When Ba₆ScPbO₂ (space group Fm3̄m, #225) is calculated with MACE-MPA-0 (machine-learned potential), the volume is 35.1 Å³ per atom. We ran HSE06 on La₂ScRh₄Si₃ (space group C222, #21) and found that its density of states within about 0.4 eV of the Fermi level is 0.425 states/eV per atom.